Calculations on tetragonal BaTiSn₂O₆ (space group P4mm) with OFR2 (remark: doubtful: it relaxed to a cell whose proportions differ from the given one's by over 8%) yield a hole mass (harmonic mean over directions) of 0.677 m_e.
With SCAN, we obtain for hexagonal SrPdO₃ (space group P6₃/mmc) (on the lattice of BaPdO3) a hole mass (harmonic mean over directions) of 2.286 m_e.
Calculations on tetragonal NaAgGa₂S₄ (space group I4̄2m) with DFT (PBEsol) (remark: doubtful) yield a hole mass (harmonic mean over directions) of 0.996 m_e.
With DFT (LDA), we obtain for monoclinic Mg₂Mn₂S₃Se (space group C2/m) a hole mass (harmonic mean over directions) of 0.599 m_e and a largest spin moment on one atom of 4.118 μB.
With DFT (r2SCAN), we obtain for monoclinic H₂CdF₄ (space group C2/m) (at 5 GPa) a hole mass (harmonic mean over directions) of 3.005 m_e.
Calculations on monoclinic YSc₆InN₈ (space group C2/m) with DFT (r2SCAN) yield a hole mass (harmonic mean over directions) of 0.404 m_e.
With r²SCAN+D3(BJ)-ATM, we obtain for monoclinic C₄H₉Cl₂F₃O₃PSeSb (space group P2₁/c) (on the lattice of C4H9Cl2F3O3PSSb) a hole mass (harmonic mean over directions) of 3.196 m_e.
With DFT (PBEsol), we obtain for trigonal MgCd₂Zn₃S₆ (space group P3m1) (-1% biaxial strain in the (11-20) plane) a hole mass (harmonic mean over directions) of 0.534 m_e, an energy relative to the unstrained cell of 1.723 meV/atom and a mean in-plane stress, positive in tension of -1.138 GPa.
With DFT (PBEsol), we obtain for triclinic Sb₂SnTeSe₄ (space group P1) a hole mass (harmonic mean over directions) of 0.508 m_e.
Calculations on trigonal InAlPAs (space group P3m1) (+3% uniaxial strain along [1-100]) with DFT (PBEsol) yield a hole mass (harmonic mean over directions) of 0.163 m_e, an energy relative to the unstrained cell of 6.000 meV/atom and a uniaxial stress, positive in tension of 2.776 GPa.
Calculations on TlMgSbBr6 (space group P312) with DFT (LDA) yield a hole mass (harmonic mean over directions) of 1.737 m_e.
With r²SCAN+D3(BJ)-ATM, we obtain for monoclinic C₅H₅BO₄ (space group P2₁/c) (+2.4% biaxial strain in the (001) plane) a hole mass (harmonic mean over directions) of 2.667 m_e, an energy relative to the unstrained cell of 0.949 meV/atom and a mean in-plane stress, positive in tension of 0.612 GPa.